DFT results

With r2SCAN+rVV10, we obtain for monoclinic AlGa3N4(010) [wurtzite (11-20)] grown on cubic SiGe(110) a work of separation (WoS) of 2.14 J m-2, a minimum atom–atom distance between film and substrate of 1.80 Å and an interface dipole potential of -0.688 eV.
Calculations on cubic InP(110) grown on orthorhombic ScAlN2(010) [wurtzite (10-10)] with r2SCAN+rVV10 yield a work of separation (WoS) of 1.32 J m-2, a minimum atom–atom distance between film and substrate of 2.21 Å and an interface dipole potential of 2.27 eV.
Calculations on orthorhombic Mo2C(111) grown on cubic C(100) with r2SCAN+rVV10 yield a minimum atom–atom distance between film and substrate of 2.06 Å and an interface dipole potential of -0.976 eV.
With r2SCAN meta-GGA, we obtain for CdSe(000-1) covered by V an interfacial energy of 0.0768 J m-2.
Calculations on the tetragonal PbClF(001)/tetragonal Cu2CdGeSe4(001) interface with r2SCAN+rVV10 with HSE06 band edges yield a VBO (PbClF relative to Cu2CdGeSe4) of -2.69 eV and a CBO (PbClF relative to Cu2CdGeSe4) of 0.771 eV.
With r2SCAN+rVV10 with HSE06 band edges, we obtain for cubic Laves phase YNi2(100) on top of cubic SrO(100) (remark: this method failed a lab check: a barrier's change between two metals on one substrate) a Schottky barrier height for electrons of 0.888 eV and a Schottky barrier height for holes of 3.89 eV.
With r2SCAN+rVV10, we obtain for Pm-3m TmTl(110) on Fm-3m SrO(100), fit 2 (remark: this method failed a lab check: work of separation) a work of separation (WoS) of 1.17 J m-2.
Calculations on Ga15InCdHg7O32 (space group R3m) with r2SCAN+rVV10 yield a V/N of 11.7 Å3/atom.
Calculations on zinc manganese oxide (Zn2MnO3) (space group Cmc2_1) with r2SCAN meta-GGA yield a highest magnetic moment on any atom of 3.96 μ_B, a μ0M of 0.00 T and an energy of the lowest non-ferromagnetic order relative to the ferromagnetic state of -51 meV per magnetic atom.
Calculations on ZnO/Mg0.25Cd0.1875Zn0.5625O, coherently strained to (10−10)-oriented ZnO with HSE06 + SOC yield a CBO (Mg0.25Cd0.1875Zn0.5625O relative to ZnO) of -0.0812 eV, a theoretical band gap of ZnO of 2.47 eV and a theoretical band gap of Mg0.25Cd0.1875Zn0.5625O of 2.59 eV.
With r2SCAN meta-GGA, we obtain for barium in copper a SF energy of the undoped metal of 51.1 mJ/m² and a misfit volume ΔV of 25.4 Å^3.
Calculations on P2/c InTaO4(110) on F-43m InP(110) with r2SCAN+rVV10 with HSE06 band edges yield a VBO (InTaO4 relative to InP) of -2.58 eV and a CBO (InTaO4 relative to InP) of 1.40 eV.